* the reaction Mo(CH2CHCHCH2)2* + O* → Mo(CH2CHCHCH2)(CH2CHCCH2)* + OH* on Mo(110): rev-vdW-DF2 (remark: this method missed its lab check; the barrier may be far too high, as the path may not begin at the reactant's lowest pose) transition-state energy relative to the separately adsorbed reactants 1.69 eV